compound & space group & case & method & remark & result \\
\hline
Mo atom inserted into amorphous Ta3N5 & - & net charge +5, Fermi energy at midgap, cell average over ground-state sites & DFT-r2SCAN & not checked against measurements; a learned potential made the glass & heat of solution relative to bulk Mo -2.46 eV; E_sol (ref. free Mo atom) -8.07 eV \\
4H-SiC & P63mc & Cl on C's site next to a vacancy of Si, in its lowest form at each charge & DFT-r2SCAN & not checked against measurements & relaxation volume at charge -1, Fermi level at the top of the valence band 8.0 Å3; charge-state -1 relaxation volume, Fermi level pinned to the conduction band edge 7.6 Å3; biaxial strain coefficient of the formation energy ((001) plane, tensile strain positive) in charge state -1, Fermi energy at the valence-band maximum -152 meV/%; strain derivative of the defect formation energy for uniaxial stress along [100] (tensile strain positive), charge state -1, E_F at the VBM, minimum over defect orientations -110 meV/%; max ∂E_form/∂ε for [100] uniaxial stress, tension positive, maximum taken over orientations, charge state q = -1, ε_F = VBM -36 meV/% \\
hydroxylated m-ZrO2(-111), 2.3 terminal OH, 2.3 bridging OH and 2.3 H2O nm⁻² & - & etch step HF(g) → F (on 1 Zr) + H (on 1 O) (HF splitting its H-F bond, starting over Zr and O), A_cell = 1.33 nm² & HSE06-D3(BJ)//r2SCAN+rVV10 & - & calculated thin-slab energy gap before the reaction step, taking surface states into account 5.58 eV; HOMO level of the slab before the etch step (E_vac = 0) -7.37 eV; lowest unoccupied level of the slab relative to the vacuum level before reaction -1.79 eV; calculated energy gap E_g of the thin slab with its surface states at the transition state 5.56 eV; calculated electronic band gap of the product-adsorbed thin slab, with surface states included 5.56 eV \\
SiTi & Pnma & Co impurity, element-rich limits at μ_i = μ_i(pure element) or where a vacancy formation energy reaches zero, other compounds neglected & DFT-r2SCAN & not checked against measurements & activation energy for interstitial diffusion at equilibrium under Ti-rich conditions, referenced to the most stable site 3.88 eV; activation energy for interstitial diffusion at equilibrium under Si-rich conditions, referenced to the most stable site 2.54 eV \\
TiCl adsorbed on the Si/Ti-terminated Ti5Si3(0001) surface & - & - & rev-vdW-DF2 & this method missed its lab check & formation energy relative to Ti(s), HCl(g) and H2(g) -2.43 eV \\
tetragonal SrTiO3 & I4/mcm & Co on Ti's site, net spin 4 μB at charge -1 and 3 μB at charge -2 & DFT-r2SCAN & the spin is unsure; a lower electronic state was found; a real capture probably passes through an excited state; depends on the cell's size; may include a distortion of the host itself; such barriers missed their lab check, and real ones can be far lower & classical barrier for electron capture at charge state -1 (configuration-coordinate diagram) 0.01 eV; non-radiative electron-capture barrier by Marcus theory, starting from charge state -1 0.01 eV; Marcus activation energy for hole capture by the defect in charge state -2 0.12 eV \\
elementary step CH3CH(CH3)OH* → CH3CH(CH2)OH* + H* on Ir(111) precovered with 1.9 cyclopentadienyl groups per nm² & - & slab cell with a surface area of 1.61 nm² & harmonic transition-state theory on optB88-vdW//rev-vdW-DF2 & the same calculation in rev-vdW-DF2 missed its lab check on clean surfaces' barriers; the layer has a lower arrangement that the search missed; may be too fast, as any rise to the separated fragments isn't counted & log10 of the forward rate coefficient in s⁻¹ at 200 °C 4.0; log10 of the forward rate coefficient in s⁻¹ at 300 °C 5.4; log10 of the forward rate coefficient in s⁻¹ at 400 °C 6.4; log10 of the probability of reaction per impinging gas molecule at 300 °C, provided the layer does not block it -4.8 \\
β-Ga2O3 & C2/m & defect pair of a C dopant on an O site and a Ti dopant on a Ga site (C_O–Ti_Ga), charge: 0 e, spin: 1/2, sites: Ga (CN 6, avg. Ga–O 2.00 Å) and O (CN 3, avg. O–Ga 1.87 Å), point group: ~Cs & PBEsol on HSE06 geometries & this charge is never the stable one & combined contribution of all carbon atoms to the net spin magnetisation 0.62 electrons; combined contribution of all gallium atoms to the net spin magnetisation 0.02 electrons; combined contribution of all oxygen atoms to the net spin magnetisation 0.22 electrons; combined contribution of all titanium atoms to the net spin magnetisation 0.14 electrons \\
hexagonal wurtzite Al0.75Sc0.25N with 2.08% anion-site As doping & - & zero stress, single Al36Sc12N47As SQS, lowest-energy unconstrained switching path found, 48 f.u. reversed & r2SCAN+rVV10 & - & V‡ per cation site 23.06 Å3; ratio of lattice constants c/a at the transition state 1.538; calculated bandgap energy (at the transition state) 2.86 eV \\
clean β-Si3N4(0001) surface & - & N atom (bonded to 2 C and Hf, and to Si of the surface; one of 2 alike) of intact adsorbed HfCp(NMe2)3, surface coverage 0.67 nm⁻² & r2SCAN on r2SCAN+rVV10 geometries & the surface is metastable, as it has a lower form; partly dissociated, with a bond stretched by over 18%; at best metastable, as a reacted form is lower & Bader atomic charge q(N) in the electronic ground state -1.50 e; Bader charge of N with the core hole (hole charge included) -1.32 e; gain in QTAIM electron population of the adsorbate due to the core hole (exaggerates the charge transfer) 0.21 \\
initially bare α-Al2O3(0001), then modified (O replaced by 2 Cl: 5.1 per nm²) & - & recoil ejection of AlCl from the surface, kick along the outward normal to the group fragment of 1 Al and 1 Cl as a whole with ligands that it shared with its neighbours, which has 2 Al-O, 2 Al-Cl and 1 Cl-Al bonds to the surface and whose Al lies 4.32 Å below the highest atom, 1.37 nm² cell at 0 K & DFT-r2SCAN & on a coarse k-mesh that may miss the band edges & calculated slab E_g before the momentum kick 4.03 eV \\
the reaction Al(CH3)2(Cp)* → Al(CH3)2* + (Cp)* on Al-terminated θ-CuAl2(001) & - & - & harmonic transition-state theory on optB88-vdW//rev-vdW-DF2 & the same calculation in rev-vdW-DF2 missed its lab check on barriers; an adsorbate's ring lies on the surface, and has nearly left its metal; DFT didn't follow the whole path & log10 of the forward rate coefficient in s⁻¹ at 200 °C 12.0; log10 of the forward rate coefficient in s⁻¹ at 300 °C 12.1; log10 of the forward rate coefficient in s⁻¹ at 400 °C 12.2 \\
H-Ge(111) surface with each top Ge atom singly terminated & - & etch step (*Ge)2GeH2 + H(g) → (*Ge)GeH3 + *Ge• (H• breaking the Ge-Ge back bond; once the site has reacted with 1 H2), A_cell = 1.25 nm² & r2SCAN+rVV10 & not checked against measurements; includes the relief of any strain from the step before & energy of reaction (infinitely separated reactants to product) -1.33 eV \\
a (001) superlattice of perovskite CaTiO3 and CaZrO3 & - & 1 and 1 cation planes in turn, stress-free, space group P21 & DFT-PBEsol & not checked against measurements & lowest Γ-point optical phonon frequency (40-atom cell, no LO-TO splitting) 74 cm-1; highest Γ-point optical phonon frequency (40-atom cell, without LO-TO splitting) 784 cm-1 \\
CH3CH2OH(a) → CH3CH2O(a) + H(a) on Ru(0001) precovered with 1.3 hexafluoroacetylacetonato ligands/nm² & - & 1.59 nm² cell, hfac: hexafluoroacetylacetonate & r2SCAN+rVV10//rev-vdW-DF2 & the same calculation in rev-vdW-DF2 missed its lab check on clean surfaces' barriers; the barrier may be too high, as the path starts above the reactants' lowest state; any barrier to entering the layer is left out & transition-state energy relative to the gas-phase reactant -0.26 eV \\
aqueous cleavage of the Ge-Ge bond of Ge(OGeH3)2(GeH3)-GeH3 (a cluster model of germanium under its native oxide) by water & - & associative reaction in pure water with 3 more waters included explicitly & PBE0-D3(BJ)/SMD//B3LYP-D4 & this method missed its lab check; ωB97M-V's barriers for Ge and SiGe are far above those from measured etch rates & effective activation Gibbs energy at 25 °C (maximum rise above the lowest preceding minimum, reactants included) 133.5 kJ mol⁻¹; log10 of the Eyring rate constant per bond (s⁻¹) in pure water at 25 °C -10.6 \\